Relaxed structures from a DFT study of Ni on Ga's site at the perfect screw dislocation in GaAs (F-43m)

They can include metastable forms and reference structures, such as a clean host or a free molecule. Learned potentials proposed many of the starting structures, and made any amorphous part.

The defect in the dipole's cell (As288Ga287Ni, net moment 1 μB), relaxed in r2SCAN:
576
Lattice="21.2493 -19.6576 2.0034 20.655 19.6576 -2.0062 0 0 16.0337" pbc="T T T"
Ga 30.109 10.231 -0.983
As 27.778 9.464 -0.768
Ga 13.838 6.893 -0.673
As 13.841 9.348 -0.742
As 25.467 6.182 -0.568
Ga 16.155 10.181 -0.596
Ga 23.124 10.26 -0.573
As 16.151 12.637 -0.56
Ga 25.43 13.554 -0.6
As 18.511 6.126 -0.502
Ga 20.822 6.965 -0.487
As 20.81 9.421 -0.531
As 23.114 12.717 -0.511
Ga 18.461 13.477 -0.475
Ga 18.542 3.673 -0.355
As 18.436 15.931 -0.328
Ga 20.736 16.783 -0.299
As 27.846 -0.362 0.046
Ga 16.43 0.383 -0.039
Ga 23.257 0.44 -0.042
Ga 40.726 0.401 0.023
As 20.66 19.232 -0.034
Ga 5.789 0.481 0.11
Ga 30.027 0.72 0.316
As 25.716 -3.643 0.405
Ga 14.123 -2.954 0.384
As 5.688 2.921 0.384
Ga 35.996 3.612 0.409
Ga 28.04 -2.804 0.518
As 33.695 2.734 0.557
Ga 8.004 3.696 0.621
As 11.854 -3.882 0.692
As 8.009 6.162 0.736
As 30.398 -6.94 0.849
Ga 11.812 -6.298 0.769
Ga 31.296 6.955 0.892
As 10.333 9.404 0.988
As 31.294 9.412 0.972
As 9.461 -6.971 1.112
Ga 10.329 6.942 1.066
Ga 32.703 -6.129 1.205
Ga 28.945 3.847 1.247
As 28.947 6.265 1.203
Ga 12.663 10.182 1.213
As 32.677 -3.644 1.306
As 12.728 2.785 1.334
Ga 26.617 10.273 1.283
As 15.017 6.094 1.378
Ga 24.303 6.997 1.446
As 17.323 9.381 1.426
As 24.296 9.453 1.416
As 26.617 12.735 1.357
Ga 14.977 13.456 1.429
Ga 7.041 -2.769 1.524
Ga 15.031 3.636 1.525
As 21.991 6.156 1.525
Ga 17.332 6.925 1.478
Ga 19.636 10.218 1.474
As 19.623 12.673 1.524
Ga 21.933 13.514 1.518
As 4.74 -3.643 1.58
Ga 35.014 -2.918 1.585
As 26.663 2.918 1.581
As 10.713 -0.569 1.662
As 19.712 2.852 1.687
Ga 22.015 3.7 1.671
As 21.897 15.966 1.677
As 34.869 -0.475 1.915
Ga 12.947 0.37 1.922
As 17.507 -0.451 2.031
As 24.379 -0.388 2.02
Ga 2.283 0.436 2.001
Ga 19.801 0.405 1.98
Ga 37.2 0.374 2.006
Ga 26.66 0.461 1.995
As 6.958 -0.334 2.094
As 20.007 -16.806 2.286
Ga 22.31 -15.954 2.304
As 22.202 -3.687 2.298
Ga 17.571 -2.903 2.28
Ga 24.506 -2.833 2.343
As 22.284 -13.5 2.443
As 19.923 -6.986 2.445
As 15.27 -3.751 2.406
As 37.166 2.816 2.376
Ga 4.534 3.73 2.406
Ga 17.628 -12.741 2.486
Ga 24.596 -12.662 2.518
As 17.621 -10.283 2.539
Ga 19.934 -9.442 2.492
Ga 15.28 -6.205 2.538
Ga 22.234 -6.141 2.452
As 15.313 -13.582 2.579
As 24.593 -10.204 2.55
As 26.909 -6.905 2.615
As 29.252 -3.624 2.648
Ga 10.612 -2.916 2.612
Ga 26.905 -9.36 2.685
As 9.176 3.013 2.723
Ga 32.486 3.58 2.671
Ga 12.968 -9.476 2.752
As 12.97 -7.027 2.77
Ga 29.238 -6.093 2.798
As 32.467 6.062 2.814
Ni 29.888 0.521 2.96
Ga 30.113 10.243 3.03
Ga 9.076 0.607 3.068
As 30.161 2.8 3.07
As 11.522 6.11 3.14
As 33.914 -7.023 3.199
Ga 8.289 -6.104 3.182
Ga 11.525 3.642 3.233
Ga 13.84 6.922 3.339
Ga 27.783 7 3.263
As 13.829 9.385 3.269
As 27.785 9.457 3.261
As 8.314 -3.633 3.358
Ga 31.534 -2.822 3.351
As 25.466 6.187 3.445
Ga 16.15 10.194 3.412
Ga 23.12 10.252 3.437
As 16.14 12.65 3.447
Ga 25.427 13.544 3.402
As 18.503 6.114 3.506
Ga 20.815 6.957 3.519
As 20.807 9.413 3.476
As 23.112 12.707 3.495
Ga 18.452 13.485 3.535
As 36.213 -3.748 3.567
Ga 3.543 -2.836 3.645
As 16.218 2.812 3.59
Ga 25.487 3.733 3.571
Ga 38.515 -2.904 3.693
As 23.184 2.887 3.695
Ga 18.529 3.658 3.654
As 18.421 15.941 3.683
Ga 20.723 16.79 3.714
As 38.447 -0.453 3.943
As 3.386 -0.397 3.988
As 20.961 -0.425 4.01
As 27.956 -0.338 3.986
Ga 16.266 0.373 3.974
Ga 23.239 0.438 3.988
Ga 40.742 0.401 3.997
As 20.633 19.239 3.99
As 13.938 -0.482 4.073
Ga 5.654 0.438 4.074
Ga 33.831 0.373 4.057
As 23.481 -16.772 4.284
Ga 18.824 -16 4.322
As 18.736 -3.729 4.299
Ga 21.036 -2.875 4.272
As 31.537 -0.444 4.295
Ga 18.758 -6.183 4.443
As 25.679 -3.652 4.41
Ga 14.078 -2.927 4.391
As 5.71 2.906 4.394
Ga 35.979 3.635 4.442
As 18.8 -13.544 4.469
As 25.762 -13.474 4.529
Ga 21.112 -12.7 4.455
As 21.102 -10.243 4.499
Ga 23.417 -9.404 4.538
As 16.449 -7.027 4.528
As 23.405 -6.947 4.482
Ga 27.974 -2.779 4.497
Ga 14.136 -12.781 4.63
Ga 16.452 -9.483 4.561
Ga 25.72 -6.109 4.575
As 33.672 2.794 4.616
Ga 28.075 -12.653 4.702
As 14.139 -10.324 4.704
As 28.076 -10.201 4.711
As 11.744 -3.664 4.678
Ga 7.998 3.833 4.682
Ga 11.759 -6.15 4.77
As 7.988 6.255 4.76
Ga 30.402 -9.42 4.942
As 30.407 -6.964 4.861
Ga 31.282 6.909 4.879
As 10.337 9.416 4.999
As 31.284 9.377 4.969
As 9.451 -6.951 5.13
Ga 10.334 6.957 5.074
Ga 32.752 -6.266 5.187
Ga 28.995 3.559 5.242
As 28.98 6.068 5.178
As 32.786 -3.842 5.258
Ga 12.66 10.198 5.25
Ga 26.605 10.282 5.288
As 12.722 2.735 5.373
As 15.012 6.077 5.382
As 17.321 9.377 5.43
As 24.291 9.448 5.425
As 26.601 12.734 5.368
Ga 7.061 -2.813 5.498
Ga 15.029 3.611 5.542
As 21.985 6.156 5.533
Ga 17.327 6.918 5.486
Ga 24.295 6.991 5.455
Ga 19.636 10.217 5.48
As 19.627 12.674 5.527
Ga 14.975 13.453 5.45
Ga 21.94 13.518 5.523
As 4.747 -3.66 5.58
Ga 35.062 -2.946 5.586
As 26.65 2.89 5.577
Ga 9.042 0.554 5.675
As 19.709 2.85 5.692
Ga 22.012 3.702 5.674
As 21.91 15.974 5.676
As 35.11 -0.499 5.92
Ga 26.709 0.448 5.912
As 17.499 -0.462 5.979
As 6.833 -0.392 6.024
As 24.412 -0.396 6.017
Ga 2.274 0.437 6.047
Ga 19.78 0.401 5.958
Ga 37.358 0.377 6.006
Ga 12.854 0.329 6.137
As 20.006 -16.809 6.289
Ga 22.308 -15.962 6.307
As 22.199 -3.69 6.316
Ga 17.559 -2.91 6.275
As 22.286 -13.507 6.449
As 15.26 -3.764 6.386
Ga 24.501 -2.838 6.36
As 37.19 2.812 6.375
Ga 4.53 3.728 6.388
Ga 17.628 -12.735 6.497
Ga 24.596 -12.666 6.527
Ga 19.934 -9.441 6.504
As 19.922 -6.985 6.459
Ga 15.273 -6.219 6.533
Ga 22.233 -6.144 6.464
As 15.314 -13.567 6.602
As 17.62 -10.279 6.554
As 24.587 -10.212 6.558
As 26.895 -6.934 6.618
As 29.217 -3.663 6.614
Ga 12.956 -9.495 6.724
Ga 26.905 -9.391 6.687
As 12.956 -7.037 6.715
As 9.172 2.869 6.655
Ga 29.215 -6.118 6.795
Ga 10.61 -3.016 6.825
Ga 32.43 3.636 6.758
As 32.458 6.1 6.834
As 31.636 -0.601 6.904
Ga 30.107 10.218 7.028
As 10.698 -0.591 7.085
As 11.507 6.104 7.143
Ga 8.268 -6.111 7.202
Ga 31.557 -3.016 7.167
Ga 11.48 3.641 7.208
Ga 27.789 6.966 7.203
As 27.784 9.427 7.232
As 33.904 -7.003 7.261
As 30.124 2.838 7.296
Ga 13.837 6.896 7.342
As 13.838 9.352 7.271
As 8.272 -3.654 7.399
As 25.471 6.167 7.441
Ga 16.153 10.182 7.42
Ga 23.123 10.259 7.444
Ga 25.429 13.555 7.416
As 18.51 6.124 7.515
Ga 20.821 6.965 7.53
As 20.809 9.42 7.486
As 16.149 12.637 7.454
As 23.113 12.716 7.506
Ga 18.459 13.477 7.541
As 36.207 -3.752 7.6
Ga 3.56 -2.828 7.645
As 16.243 2.817 7.607
Ga 25.491 3.713 7.592
Ga 38.507 -2.905 7.716
As 23.18 2.882 7.696
Ga 18.542 3.672 7.663
As 18.436 15.931 7.687
Ga 20.736 16.784 7.717
Ga 33.783 0.321 7.856
As 38.438 -0.458 8.008
As 3.485 -0.384 8
As 20.926 -0.423 8.008
As 27.78 -0.399 8.007
Ga 16.431 0.381 7.98
Ga 23.218 0.433 7.968
Ga 40.723 0.401 8.035
As 20.658 19.233 7.979
As 14.19 -0.505 8.062
Ga 5.789 0.481 8.127
As 23.473 -16.77 8.296
Ga 18.834 -15.991 8.329
As 18.718 -3.723 8.306
Ga 21.019 -2.872 8.279
Ga 30.002 0.535 8.321
As 25.695 -3.663 8.42
Ga 14.122 -2.957 8.401
As 5.689 2.921 8.401
Ga 35.977 3.607 8.435
As 18.806 -13.539 8.475
As 25.764 -13.474 8.541
Ga 21.116 -12.699 8.461
As 21.105 -10.244 8.506
Ga 23.418 -9.405 8.547
As 16.437 -7.017 8.538
As 23.407 -6.951 8.492
Ga 18.748 -6.178 8.451
Ga 28.009 -2.818 8.515
Ga 14.128 -12.75 8.645
Ga 16.444 -9.474 8.571
Ga 25.721 -6.115 8.583
As 33.67 2.734 8.599
Ga 8.004 3.695 8.638
Ga 28.071 -12.633 8.747
As 14.122 -10.287 8.714
As 28.075 -10.184 8.737
As 11.853 -3.887 8.708
Ga 11.81 -6.304 8.784
As 8.009 6.162 8.754
As 30.401 -6.948 8.867
Ga 31.289 6.952 8.903
Ga 30.408 -9.412 8.955
As 10.334 9.403 9.008
As 31.292 9.41 8.987
As 9.459 -6.981 9.126
Ga 10.329 6.941 9.085
Ga 32.709 -6.144 9.22
As 28.945 6.242 9.207
Ga 12.664 10.179 9.231
As 32.693 -3.661 9.313
Ga 28.949 3.82 9.266
Ga 26.621 10.261 9.283
As 12.728 2.785 9.352
As 15.016 6.096 9.394
As 17.322 9.381 9.443
As 24.299 9.447 9.428
As 26.619 12.727 9.364
Ga 14.978 13.452 9.446
Ga 7.04 -2.77 9.541
Ga 15.031 3.636 9.542
As 21.994 6.153 9.54
Ga 17.331 6.925 9.495
Ga 24.308 6.99 9.457
Ga 19.635 10.219 9.491
As 19.622 12.674 9.541
Ga 21.932 13.514 9.535
As 4.739 -3.643 9.597
Ga 35.026 -2.924 9.6
As 26.664 2.9 9.593
As 10.714 -0.57 9.679
As 19.715 2.851 9.704
Ga 22.019 3.698 9.686
As 21.896 15.967 9.694
As 34.883 -0.479 9.917
Ga 12.948 0.369 9.94
As 24.342 -0.399 10.023
Ga 2.282 0.437 10.016
Ga 19.802 0.404 10.006
Ga 26.608 0.436 9.951
Ga 37.212 0.375 10.017
As 17.508 -0.452 10.053
As 6.958 -0.334 10.111
As 20.006 -16.807 10.301
Ga 22.309 -15.954 10.32
As 22.194 -3.693 10.315
Ga 17.571 -2.903 10.3
As 15.269 -3.752 10.424
Ga 24.496 -2.841 10.358
As 37.169 2.816 10.391
Ga 4.535 3.73 10.422
As 22.283 -13.5 10.459
Ga 17.624 -12.745 10.502
Ga 24.595 -12.663 10.535
Ga 19.931 -9.445 10.509
As 19.92 -6.989 10.462
Ga 22.229 -6.146 10.469
As 15.308 -13.585 10.598
As 17.618 -10.286 10.556
As 24.592 -10.205 10.567
As 26.909 -6.906 10.632
Ga 15.279 -6.205 10.556
As 29.264 -3.629 10.648
Ga 10.612 -2.918 10.627
Ga 26.905 -9.362 10.702
As 9.177 3.012 10.74
Ga 32.479 3.64 10.732
Ga 12.966 -9.477 10.769
As 12.968 -7.028 10.786
Ga 29.239 -6.098 10.814
As 32.479 6.105 10.835
Ga 30.037 0.599 10.915
Ga 30.114 10.249 11.042
Ga 9.076 0.606 11.085
As 33.915 -7.027 11.221
Ga 8.289 -6.107 11.194
As 30.13 3.01 11.225
As 11.522 6.11 11.158
Ga 11.525 3.642 11.25
Ga 27.78 7.014 11.263
As 13.829 9.384 11.288
As 27.785 9.466 11.268
As 8.314 -3.635 11.373
Ga 31.562 -2.906 11.38
Ga 13.84 6.921 11.357
Ga 16.15 10.193 11.43
Ga 23.123 10.25 11.45
Ga 25.429 13.54 11.412
As 18.505 6.114 11.522
As 25.471 6.186 11.458
Ga 20.818 6.957 11.535
As 20.808 9.413 11.491
As 16.14 12.65 11.466
As 23.113 12.705 11.509
As 36.218 -3.752 11.584
As 16.22 2.813 11.607
Ga 25.491 3.731 11.58
Ga 18.452 13.486 11.553
Ga 38.519 -2.904 11.71
Ga 3.543 -2.836 11.661
As 23.19 2.887 11.712
Ga 18.532 3.659 11.671
As 18.421 15.941 11.702
Ga 20.723 16.791 11.732
As 27.925 -0.329 11.927
As 38.455 -0.453 11.957
As 3.384 -0.396 12.004
As 20.976 -0.421 12.036
Ga 16.269 0.374 11.994
Ga 23.259 0.44 12.016
Ga 40.748 0.402 12.012
As 20.632 19.24 12.008
As 13.94 -0.481 12.092
Ga 5.652 0.438 12.091
Ga 33.9 0.373 12.072
As 23.482 -16.772 12.3
Ga 18.826 -15.998 12.337
As 18.74 -3.724 12.317
Ga 21.042 -2.871 12.293
As 31.667 -0.56 12.331
As 25.693 -3.638 12.422
Ga 14.079 -2.925 12.409
As 5.71 2.906 12.411
As 18.801 -13.542 12.485
As 25.762 -13.474 12.546
Ga 21.114 -12.697 12.472
As 21.105 -10.24 12.515
As 16.454 -7.019 12.545
As 23.41 -6.941 12.498
Ga 18.763 -6.178 12.461
Ga 27.994 -2.766 12.486
Ga 35.99 3.638 12.458
Ga 14.148 -12.76 12.648
Ga 16.458 -9.474 12.578
Ga 23.419 -9.399 12.554
Ga 25.726 -6.098 12.59
As 33.685 2.793 12.634
Ga 28.075 -12.653 12.719
As 14.147 -10.308 12.722
As 28.075 -10.2 12.729
As 11.745 -3.661 12.695
Ga 7.998 3.832 12.698
Ga 11.76 -6.146 12.786
As 7.988 6.255 12.777
As 30.409 -6.963 12.881
Ga 31.289 6.947 12.903
Ga 30.401 -9.419 12.96
As 10.337 9.416 13.017
As 31.291 9.406 12.989
As 9.452 -6.946 13.145
Ga 10.333 6.957 13.091
Ga 32.76 -6.285 13.222
As 28.964 6.181 13.226
As 32.798 -3.868 13.304
Ga 28.952 3.723 13.302
Ga 12.662 10.191 13.274
Ga 26.605 10.286 13.302
As 12.722 2.736 13.389
As 15.012 6.077 13.399
As 17.323 9.377 13.446
As 24.293 9.448 13.44
As 26.601 12.737 13.383
Ga 7.061 -2.814 13.513
As 21.987 6.157 13.55
Ga 17.328 6.918 13.502
Ga 24.298 6.992 13.471
Ga 19.638 10.217 13.496
As 19.628 12.674 13.543
Ga 14.976 13.452 13.47
Ga 21.941 13.517 13.538
As 4.747 -3.663 13.594
Ga 35.072 -2.953 13.605
As 26.651 2.927 13.605
Ga 15.03 3.612 13.558
Ga 9.04 0.554 13.691
As 19.713 2.852 13.709
Ga 22.015 3.703 13.691
As 21.91 15.973 13.693
As 35.143 -0.504 13.945
Ga 26.793 0.492 13.928
As 17.507 -0.457 13.998
As 6.832 -0.393 14.04
As 24.477 -0.375 14.041
Ga 19.791 0.403 13.981
Ga 37.384 0.377 14.028
Ga 2.274 0.437 14.064
Ga 12.853 0.33 14.154
As 20.01 -16.808 14.304
Ga 22.312 -15.96 14.323
As 22.218 -3.677 14.332
Ga 17.564 -2.906 14.293
As 15.264 -3.758 14.403
Ga 24.525 -2.821 14.379
As 37.204 2.813 14.388
Ga 4.531 3.728 14.405
As 22.288 -13.504 14.465
Ga 17.634 -12.73 14.514
Ga 24.598 -12.662 14.544
Ga 19.94 -9.434 14.521
As 19.931 -6.977 14.476
Ga 15.279 -6.211 14.55
Ga 22.243 -6.133 14.481
As 15.321 -13.562 14.618
As 17.626 -10.273 14.57
As 24.59 -10.207 14.574
As 26.9 -6.924 14.633
As 29.222 -3.639 14.627
Ga 12.964 -9.478 14.741
Ga 26.907 -9.382 14.704
As 12.961 -7.024 14.733
As 9.171 2.868 14.672
Ga 29.218 -6.099 14.809
Ga 10.61 -3.015 14.842
Ga 32.46 3.669 14.765
As 32.472 6.126 14.849
As 31.639 -0.552 14.945
As 10.697 -0.59 15.102
Ga 8.269 -6.109 15.219
Ga 31.56 -2.985 15.191
Ga 11.48 3.641 15.225
As 11.508 6.104 15.159
Ga 27.774 7.017 15.248
As 33.906 -7.013 15.292
As 30.132 2.955 15.288
As 8.272 -3.652 15.415
As 36.206 -3.754 15.625
As 16.243 2.819 15.623
Ga 25.482 3.728 15.617
Ga 38.506 -2.906 15.736
Ga 3.561 -2.83 15.661
As 23.179 2.888 15.716
Ga 33.808 0.32 15.869
As 38.443 -0.458 16.036
As 3.485 -0.385 16.017
As 20.954 -0.415 16.026
As 14.189 -0.503 16.078
As 23.474 -16.769 16.313
Ga 18.844 -15.987 16.344
As 18.727 -3.716 16.321
Ga 21.03 -2.865 16.295
As 18.812 -13.535 16.492
Ga 21.121 -12.694 16.478
As 21.111 -10.238 16.523
As 23.416 -6.941 16.508
Ga 18.755 -6.172 16.468
As 25.764 -13.473 16.557
Ga 16.451 -9.466 16.587
Ga 23.423 -9.397 16.564
As 16.443 -7.009 16.554
Ga 25.731 -6.1 16.599
Ga 14.142 -12.735 16.659
As 14.13 -10.275 16.73
Ga 28.071 -12.631 16.763
As 28.075 -10.181 16.753
Ga 30.407 -9.405 16.97
